Relaxed structures from a DFT study of Re on Ir's site at the 1/2⟨110⟩ 60° dislocation in Ir (Fm-3m)

They can include metastable forms and reference structures, such as a clean host or a free molecule. Learned potentials proposed many of the starting structures, and made any amorphous part.

The defect in the dipole's cell (Ir629Re), relaxed in PBEsol with the first 429 atoms held:
630
Lattice="41.2196 0 -0.6772 1.2199 26.5685 0.7014 0 0 8.1259" pbc="T T T"
Ir 29.19 1.041 -0.292
Ir 24.336 1.26 -0.314
Ir 26.027 3.374 -0.24
Ir 27.737 5.492 -0.171
Ir 22.82 5.698 -0.175
Ir 24.94 7.872 -0.109
Ir 20.484 8.04 -0.073
Ir 26.536 10.019 -0.053
Ir 41.806 18.627 -0.056
Ir 16.011 7.983 0.024
Ir 21.998 10.23 -0.01
Ir 28.119 12.183 -0.007
Ir 23.564 12.403 0.025
Ir 29.71 14.351 0.036
Ir 17.475 10.246 0.074
Ir 19.005 12.484 0.07
Ir 25.146 14.57 0.064
Ir 15.953 14.682 0.139
Ir 20.551 14.695 0.09
Ir 31.289 16.51 0.081
Ir 26.728 16.74 0.107
Ir 22.118 16.889 0.12
Ir 37.31 18.581 0.092
Ir 32.864 18.65 0.14
Ir 12.946 10.178 0.213
Ir 14.444 12.432 0.158
Ir 11.351 14.57 0.23
Ir 28.342 18.902 0.157
Ir 23.715 19.074 0.159
Ir 35.217 20.875 0.216
Ir 30.177 21.048 0.21
Ir 25.382 21.24 0.206
Ir 11.497 7.925 0.259
Ir 9.859 12.287 0.304
Ir 40.238 20.882 0.269
Ir 36.831 23.016 0.337
Ir 31.897 23.159 0.285
Ir 27.056 23.379 0.269
Ir 28.732 25.497 0.338
Ir 23.893 25.694 0.313
Ir 8.376 9.992 0.387
Ir 6.76 14.384 0.36
Ir 3.665 16.476 0.445
Ir 33.594 25.281 0.363
Ir 41.779 23.073 0.463
Ir 7.292 1.122 0.678
Ir 8.803 3.365 0.669
Ir 10.305 5.602 0.677
Ir 12.145 1.304 0.775
Ir 17.028 1.386 0.948
Ir 13.699 3.519 0.879
Ir 21.9 1.357 1.022
Ir 18.641 3.585 1.041
Ir 26.766 1.15 1.052
Ir 28.447 3.265 1.122
Ir 23.597 3.489 1.104
Ir 15.245 5.711 1.092
Ir 25.317 5.599 1.183
Ir 20.22 5.746 1.175
Ir 27.206 7.746 1.238
Ir 18.258 8.008 1.315
Ir 22.705 7.995 1.259
Ir 24.265 10.141 1.319
Ir 3.972 20.985 1.343
Ir 19.733 10.259 1.379
Ir 25.842 12.299 1.363
Ir 21.284 12.469 1.398
Ir 27.432 14.466 1.405
Ir 22.851 14.649 1.43
Ir 39.549 18.618 1.397
Ir 5.482 23.209 1.39
Ir 6.988 25.452 1.382
Ir 13.752 7.978 1.495
Ir 15.216 10.219 1.49
Ir 16.726 12.467 1.462
Ir 13.652 14.636 1.533
Ir 18.251 14.704 1.465
Ir 29.015 16.632 1.451
Ir 24.428 16.827 1.468
Ir 15.171 16.891 1.512
Ir 19.802 16.921 1.481
Ir 35.088 18.574 1.476
Ir 30.62 18.785 1.506
Ir 12.038 19.034 1.535
Ir 26.037 19 1.513
Ir 16.707 19.131 1.51
Ir 21.382 19.122 1.511
Ir 8.789 21.141 1.481
Ir 13.537 21.285 1.504
Ir 18.272 21.353 1.531
Ir 10.291 23.387 1.456
Ir 15.081 23.522 1.514
Ir 11.82 25.629 1.454
Ir 12.154 12.372 1.579
Ir 9.054 14.484 1.645
Ir 10.546 16.768 1.584
Ir 7.398 18.868 1.626
Ir 32.638 20.94 1.566
Ir 37.769 20.859 1.583
Ir 27.77 21.151 1.564
Ir 23.007 21.306 1.554
Ir 29.471 23.274 1.63
Ir 24.653 23.467 1.613
Ir 19.867 23.557 1.579
Ir 16.652 25.742 1.564
Ir 21.483 25.749 1.647
Ir 9.222 7.81 1.74
Ir 10.664 10.097 1.656
Ir 7.565 12.187 1.735
Ir 5.95 16.577 1.71
Ir 39.316 23.04 1.737
Ir 34.341 23.053 1.656
Ir 31.159 25.386 1.703
Ir 26.309 25.604 1.682
Ir 2.84 18.652 1.851
Ir 9.719 1.218 2.072
Ir 11.224 3.461 2.081
Ir 14.583 1.353 2.225
Ir 19.468 1.397 2.347
Ir 16.165 3.555 2.34
Ir 12.782 5.647 2.277
Ir 29.19 1.041 2.416
Ir 24.336 1.26 2.395
Ir 21.138 3.581 2.435
Ir 1.477 20.935 2.418
Ir 26.027 3.374 2.469
Ir 27.737 5.492 2.538
Ir 17.706 5.741 2.507
Ir 22.82 5.698 2.534
Ir 24.94 7.872 2.6
Ir 20.484 8.04 2.636
Ir 16.011 7.983 2.732
Ir 26.536 10.019 2.656
Ir 21.998 10.23 2.698
Ir 28.119 12.183 2.702
Ir 23.564 12.403 2.733
Ir 29.71 14.351 2.745
Ir 41.806 18.627 2.653
Ir 3.046 23.114 2.665
Ir 17.475 10.246 2.783
Ir 19.005 12.484 2.778
Ir 25.146 14.57 2.772
Ir 15.953 14.682 2.848
Ir 20.551 14.695 2.799
Ir 31.289 16.51 2.79
Ir 26.728 16.74 2.816
Ir 17.486 16.921 2.847
Ir 22.118 16.889 2.828
Ir 37.31 18.581 2.8
Ir 32.864 18.65 2.849
Ir 6.395 21.055 2.807
Ir 11.166 21.22 2.848
Ir 7.888 23.301 2.78
Ir 12.688 23.464 2.837
Ir 9.407 25.544 2.772
Ir 12.946 10.178 2.922
Ir 14.444 12.432 2.867
Ir 11.351 14.57 2.938
Ir 12.857 16.839 2.896
Ir 28.342 18.902 2.866
Ir 9.711 18.96 2.923
Ir 14.371 19.093 2.871
Ir 19.045 19.142 2.863
Ir 23.715 19.074 2.867
Ir 35.217 20.875 2.925
Ir 30.177 21.048 2.919
Ir 25.382 21.24 2.915
Ir 15.905 21.333 2.87
Ir 20.639 21.343 2.898
Ir 17.475 23.554 2.904
Ir 14.233 25.7 2.857
Ir 11.497 7.925 2.968
Ir 9.859 12.287 3.013
Ir 8.244 16.68 2.993
Ir 40.238 20.882 2.977
Ir 36.831 23.016 3.045
Ir 31.897 23.159 2.993
Ir 27.056 23.379 2.977
Ir 22.258 23.529 2.953
Ir 28.732 25.497 3.046
Ir 23.893 25.694 3.022
Ir 19.07 25.762 2.969
Ir 8.376 9.992 3.096
Ir 6.76 14.384 3.069
Ir 5.106 18.754 3.079
Ir 33.594 25.281 3.072
Ir 3.665 16.476 3.154
Ir 41.779 23.073 3.171
Ir 7.292 1.122 3.386
Ir 8.803 3.365 3.377
Ir 10.305 5.602 3.386
Ir 12.145 1.304 3.484
Ir 13.699 3.519 3.587
Ir 17.028 1.386 3.657
Ir 21.9 1.357 3.731
Ir 18.641 3.585 3.749
Ir 26.766 1.15 3.761
Ir 28.447 3.265 3.831
Ir 23.597 3.489 3.813
Ir 15.245 5.711 3.801
Ir 25.317 5.599 3.892
Ir 20.22 5.746 3.883
Ir 27.206 7.746 3.947
Ir 18.258 8.008 4.023
Ir 22.705 7.995 3.968
Ir 24.265 10.141 4.028
Ir 19.733 10.259 4.088
Ir 25.842 12.299 4.071
Ir 21.284 12.469 4.106
Ir 27.432 14.466 4.114
Ir 22.851 14.649 4.139
Ir 39.549 18.618 4.106
Ir 3.972 20.985 4.051
Ir 5.482 23.209 4.098
Ir 6.988 25.452 4.091
Ir 13.752 7.978 4.203
Ir 15.216 10.219 4.199
Ir 16.726 12.467 4.17
Ir 13.652 14.636 4.241
Ir 18.251 14.704 4.174
Ir 29.015 16.632 4.16
Ir 24.428 16.827 4.177
Ir 15.171 16.891 4.221
Ir 19.802 16.921 4.19
Ir 35.088 18.574 4.184
Ir 30.62 18.785 4.215
Ir 12.038 19.034 4.244
Ir 26.037 19 4.222
Ir 16.707 19.132 4.218
Ir 21.382 19.122 4.219
Ir 8.789 21.141 4.19
Ir 13.537 21.285 4.213
Ir 18.272 21.353 4.239
Ir 10.291 23.387 4.164
Ir 15.081 23.522 4.222
Ir 11.82 25.629 4.163
Ir 12.154 12.372 4.288
Ir 10.546 16.768 4.292
Ir 7.398 18.868 4.335
Ir 32.638 20.94 4.275
Ir 37.769 20.859 4.292
Ir 27.77 21.151 4.273
Ir 23.007 21.306 4.263
Ir 29.471 23.274 4.339
Ir 24.653 23.467 4.322
Ir 19.867 23.557 4.287
Ir 16.652 25.742 4.273
Ir 9.222 7.81 4.449
Ir 10.664 10.097 4.365
Ir 7.565 12.187 4.444
Ir 9.054 14.484 4.353
Ir 5.95 16.577 4.419
Ir 39.316 23.04 4.446
Ir 34.341 23.053 4.365
Ir 31.159 25.386 4.411
Ir 26.309 25.604 4.39
Ir 21.483 25.749 4.355
Ir 2.84 18.652 4.56
Ir 9.719 1.218 4.78
Ir 11.224 3.461 4.79
Ir 14.583 1.353 4.933
Ir 16.165 3.555 5.048
Ir 12.782 5.647 4.985
Ir 29.19 1.041 5.125
Ir 24.336 1.26 5.103
Ir 19.468 1.397 5.056
Ir 21.138 3.581 5.144
Ir 1.477 20.935 5.127
Ir 26.027 3.374 5.178
Ir 27.737 5.492 5.246
Ir 17.706 5.741 5.216
Ir 22.82 5.698 5.243
Ir 24.94 7.872 5.308
Ir 20.484 8.04 5.344
Ir 16.011 7.983 5.441
Ir 26.536 10.019 5.365
Ir 21.998 10.23 5.407
Ir 28.119 12.183 5.411
Ir 23.564 12.403 5.442
Ir 41.806 18.627 5.361
Ir 3.046 23.114 5.374
Ir 17.475 10.246 5.492
Ir 19.005 12.484 5.487
Ir 29.71 14.351 5.454
Ir 25.146 14.57 5.481
Ir 20.551 14.695 5.508
Ir 31.289 16.51 5.499
Ir 26.728 16.74 5.525
Ir 22.118 16.889 5.537
Ir 37.31 18.581 5.509
Ir 6.395 21.055 5.516
Ir 7.888 23.301 5.489
Ir 12.688 23.464 5.546
Ir 9.407 25.544 5.481
Ir 12.946 10.178 5.63
Ir 14.444 12.432 5.576
Ir 11.351 14.57 5.647
Ir 15.953 14.682 5.556
Ir 12.857 16.839 5.605
Ir 17.486 16.921 5.556
Ir 32.864 18.65 5.557
Ir 28.342 18.902 5.574
Ir 9.711 18.96 5.631
Ir 14.371 19.093 5.58
Ir 19.045 19.142 5.572
Ir 23.715 19.074 5.576
Ir 35.217 20.875 5.634
Ir 30.177 21.048 5.628
Ir 11.166 21.22 5.557
Ir 25.382 21.24 5.623
Ir 15.905 21.333 5.579
Ir 20.639 21.343 5.607
Ir 17.475 23.554 5.613
Ir 14.233 25.7 5.565
Ir 11.497 7.925 5.676
Ir 9.859 12.287 5.722
Ir 8.244 16.68 5.702
Ir 40.238 20.882 5.686
Ir 31.897 23.159 5.702
Ir 27.056 23.379 5.686
Ir 22.258 23.529 5.662
Ir 23.893 25.694 5.73
Ir 19.07 25.762 5.678
Ir 8.376 9.992 5.804
Ir 6.76 14.384 5.778
Ir 5.106 18.754 5.788
Ir 36.831 23.016 5.754
Ir 33.594 25.281 5.78
Ir 28.732 25.497 5.755
Ir 3.665 16.476 5.862
Ir 41.779 23.073 5.88
Ir 7.292 1.122 6.095
Ir 8.803 3.365 6.086
Ir 10.305 5.602 6.094
Ir 12.145 1.304 6.192
Ir 13.699 3.519 6.296
Ir 17.028 1.386 6.366
Ir 21.9 1.357 6.439
Ir 26.766 1.15 6.47
Ir 28.447 3.265 6.539
Ir 23.597 3.489 6.521
Ir 18.641 3.585 6.458
Ir 15.245 5.711 6.509
Ir 25.317 5.599 6.6
Ir 20.22 5.746 6.592
Ir 27.206 7.746 6.655
Ir 18.258 8.008 6.732
Ir 22.705 7.995 6.677
Ir 24.265 10.141 6.737
Ir 19.733 10.259 6.796
Ir 25.842 12.299 6.78
Ir 21.284 12.469 6.815
Ir 27.432 14.466 6.823
Ir 22.851 14.649 6.848
Ir 39.549 18.618 6.814
Ir 3.972 20.985 6.76
Ir 5.482 23.209 6.807
Ir 6.988 25.452 6.799
Ir 13.752 7.978 6.912
Ir 15.216 10.219 6.908
Ir 16.726 12.467 6.879
Ir 18.251 14.704 6.882
Ir 29.015 16.632 6.869
Ir 24.428 16.827 6.886
Ir 15.171 16.891 6.929
Ir 19.802 16.921 6.899
Ir 35.088 18.574 6.893
Ir 30.62 18.785 6.923
Ir 26.037 19 6.931
Ir 16.707 19.132 6.927
Ir 21.382 19.122 6.928
Ir 8.789 21.141 6.899
Ir 13.537 21.285 6.922
Ir 18.272 21.353 6.948
Ir 10.291 23.387 6.873
Ir 15.081 23.522 6.931
Ir 11.82 25.629 6.871
Ir 12.154 12.372 6.997
Ir 13.652 14.636 6.95
Ir 10.546 16.768 7.001
Ir 7.398 18.868 7.043
Ir 12.038 19.034 6.952
Ir 32.638 20.94 6.983
Ir 37.769 20.859 7.001
Ir 27.77 21.151 6.981
Ir 23.007 21.306 6.971
Ir 29.471 23.274 7.048
Ir 24.653 23.467 7.03
Ir 19.867 23.557 6.996
Ir 16.652 25.742 6.982
Ir 10.664 10.097 7.074
Ir 9.054 14.484 7.062
Ir 5.95 16.577 7.128
Ir 34.341 23.053 7.074
Ir 31.159 25.386 7.12
Ir 26.309 25.604 7.099
Ir 21.483 25.749 7.064
Ir 9.222 7.81 7.158
Ir 7.565 12.187 7.153
Ir 39.316 23.04 7.155
Ir 2.84 18.652 7.269
Ir 9.719 1.218 7.489
Ir 11.224 3.461 7.498
Ir 14.583 1.353 7.642
Ir 12.782 5.647 7.694
Ir 19.468 1.397 7.765
Ir 16.165 3.555 7.757
Ir 1.477 20.935 7.836
Ir 21.138 3.581 7.852
Ir 17.706 5.741 7.925
Ir 3.046 23.114 8.083
Ir 6.395 21.055 8.225
Ir 7.888 23.301 8.198
Ir 9.407 25.544 8.19
Ir 12.857 16.839 8.313
Ir 17.486 16.921 8.265
Ir 9.711 18.96 8.34
Ir 14.371 19.093 8.289
Ir 19.045 19.142 8.28
Ir 11.166 21.22 8.266
Ir 15.905 21.333 8.287
Ir 20.639 21.343 8.316
Ir 12.688 23.464 8.254
Ir 17.475 23.554 8.321
Ir 14.233 25.7 8.274
Ir 8.244 16.68 8.411
Ir 22.258 23.529 8.371
Ir 19.07 25.762 8.387
Ir 5.106 18.754 8.497
Ir 34.018 0.872 -0.262
Ir 38.848 0.857 -0.191
Ir 35.632 3.045 -0.195
Ir 30.854 3.17 -0.224
Ir 32.512 5.323 -0.163
Ir 40.428 3.07 -0.131
Ir 37.261 5.27 -0.14
Ir 34.149 7.5 -0.118
Re 38.821 7.467 -0.115
Ir 29.501 7.64 -0.119
Ir 35.731 9.697 -0.084
Ir 40.358 9.685 -0.11
Ir 31.113 9.81 -0.072
Ir 37.292 11.9 -0.063
Ir 38.825 14.129 -0.053
Ir 40.341 16.377 -0.074
Ir 32.693 11.983 -0.032
Ir 34.265 14.157 0.004
Ir 35.823 16.354 0.029
Ir 5.27 12.091 0.448
Ir 38.462 25.214 0.425
Ir 2.272 7.549 0.544
Ir 6.922 7.704 0.469
Ir 3.772 9.81 0.503
Ir 2.172 14.212 0.517
Ir 2.463 0.949 0.604
Ir 3.997 3.19 0.607
Ir 0.766 5.299 0.564
Ir 5.506 5.436 0.586
Ir 0.678 11.965 0.553
Ir 36.433 0.846 1.12
Ir 31.607 0.942 1.075
Ir 33.251 3.098 1.144
Ir 38.035 3.051 1.186
Ir 34.883 5.276 1.199
Ir 39.609 5.276 1.219
Ir 30.13 5.397 1.186
Ir 36.498 7.469 1.229
Ir 41.146 7.495 1.227
Ir 31.817 7.558 1.233
Ir 38.055 9.667 1.249
Ir 33.422 9.735 1.276
Ir 28.818 9.905 1.29
Ir 34.993 11.923 1.309
Ir 39.59 11.909 1.264
Ir 30.401 12.074 1.334
Ir 36.545 14.125 1.334
Ir 41.103 14.16 1.256
Ir 38.084 16.354 1.338
Ir 2.131 25.277 1.272
Ir 31.986 14.24 1.375
Ir 33.557 16.403 1.414
Ir 36.026 25.218 1.743
Ir 6.079 9.895 1.806
Ir 4.466 14.287 1.795
Ir 40.906 25.24 1.843
Ir 0.049 0.885 1.903
Ir 1.599 3.12 1.934
Ir 3.129 5.363 1.928
Ir 4.604 7.619 1.869
Ir 1.459 9.746 1.893
Ir 2.973 12.01 1.861
Ir 1.386 16.411 1.888
Ir 4.875 1.031 1.997
Ir 6.399 3.274 1.99
Ir 7.892 5.522 1.959
Ir 34.02 0.874 2.447
Ir 38.847 0.854 2.517
Ir 35.644 3.058 2.514
Ir 30.853 3.169 2.485
Ir 32.51 5.322 2.545
Ir 40.434 3.057 2.585
Ir 37.246 5.253 2.572
Ir 34.136 7.501 2.597
Ir 38.822 7.466 2.563
Ir 29.503 7.641 2.591
Ir 35.737 9.692 2.625
Ir 40.367 9.703 2.602
Ir 31.113 9.81 2.636
Ir 40.341 16.378 2.635
Ir 37.288 11.914 2.653
Ir 32.692 11.984 2.676
Ir 38.824 14.132 2.656
Ir 34.265 14.157 2.712
Ir 35.823 16.351 2.738
Ir 4.558 25.356 2.693
Ir 38.462 25.213 3.134
Ir 6.92 7.704 3.179
Ir 3.773 9.811 3.212
Ir 5.271 12.091 3.157
Ir 2.171 14.21 3.225
Ir 2.463 0.949 3.312
Ir 3.997 3.19 3.315
Ir 0.759 5.303 3.274
Ir 5.507 5.436 3.295
Ir 2.285 7.549 3.259
Ir 0.67 11.95 3.261
Ir 36.431 0.846 3.828
Ir 31.608 0.943 3.783
Ir 33.251 3.098 3.852
Ir 38.037 3.051 3.896
Ir 34.882 5.277 3.909
Ir 39.614 5.266 3.938
Ir 30.129 5.396 3.894
Ir 36.487 7.471 3.947
Ir 41.155 7.495 3.944
Ir 31.816 7.558 3.943
Ir 33.421 9.739 3.985
Ir 38.05 9.679 3.967
Ir 28.817 9.906 3.998
Ir 34.99 11.924 4.018
Ir 39.589 11.911 3.974
Ir 30.401 12.074 4.043
Ir 36.544 14.127 4.044
Ir 41.104 14.16 3.964
Ir 38.084 16.356 4.047
Ir 2.13 25.279 3.981
Ir 31.986 14.239 4.084
Ir 33.556 16.404 4.123
Ir 6.08 9.895 4.515
Ir 4.466 14.287 4.503
Ir 36.027 25.219 4.452
Ir 0.05 0.884 4.614
Ir 1.603 3.119 4.643
Ir 3.132 5.36 4.637
Ir 4.606 7.619 4.579
Ir 1.46 9.743 4.604
Ir 2.972 12.011 4.569
Ir 1.386 16.41 4.596
Ir 40.906 25.24 4.552
Ir 4.875 1.032 4.705
Ir 6.399 3.274 4.699
Ir 7.894 5.521 4.668
Ir 34.02 0.874 5.155
Ir 38.847 0.854 5.226
Ir 35.644 3.058 5.226
Ir 30.853 3.169 5.194
Ir 40.434 3.057 5.28
Ir 32.51 5.322 5.254
Ir 37.246 5.253 5.271
Ir 34.136 7.5 5.293
Ir 38.821 7.469 5.334
Ir 29.503 7.64 5.297
Ir 35.737 9.692 5.331
Ir 40.367 9.702 5.303
Ir 31.113 9.81 5.345
Ir 37.289 11.913 5.349
Ir 40.341 16.378 5.343
Ir 32.692 11.984 5.386
Ir 38.824 14.132 5.365
Ir 34.265 14.157 5.421
Ir 35.823 16.352 5.445
Ir 4.56 25.355 5.402
Ir 38.462 25.213 5.843
Ir 6.921 7.704 5.885
Ir 3.773 9.812 5.92
Ir 5.271 12.091 5.865
Ir 2.172 14.21 5.934
Ir 2.464 0.949 6.021
Ir 3.997 3.19 6.025
Ir 0.759 5.304 5.98
Ir 5.507 5.436 6.004
Ir 2.286 7.549 5.954
Ir 0.67 11.95 5.972
Ir 36.432 0.846 6.536
Ir 31.607 0.942 6.491
Ir 33.251 3.098 6.56
Ir 38.035 3.051 6.607
Ir 34.883 5.277 6.619
Ir 30.13 5.397 6.604
Ir 39.61 5.276 6.654
Ir 36.496 7.47 6.664
Ir 41.145 7.495 6.662
Ir 31.817 7.558 6.654
Ir 33.422 9.736 6.693
Ir 38.054 9.668 6.684
Ir 28.818 9.905 6.707
Ir 34.993 11.924 6.726
Ir 39.59 11.909 6.685
Ir 41.103 14.16 6.672
Ir 2.13 25.279 6.687
Ir 30.401 12.073 6.752
Ir 36.545 14.124 6.754
Ir 31.986 14.239 6.793
Ir 33.557 16.404 6.831
Ir 38.083 16.354 6.757
Ir 6.079 9.895 7.225
Ir 4.466 14.288 7.212
Ir 36.027 25.218 7.16
Ir 0.05 0.885 7.323
Ir 3.129 5.363 7.345
Ir 4.604 7.619 7.29
Ir 1.459 9.745 7.314
Ir 2.972 12.01 7.277
Ir 1.386 16.411 7.304
Ir 40.907 25.24 7.262
Ir 4.875 1.032 7.414
Ir 1.6 3.12 7.351
Ir 6.399 3.274 7.407
Ir 7.892 5.521 7.376
Ir 4.558 25.356 8.111
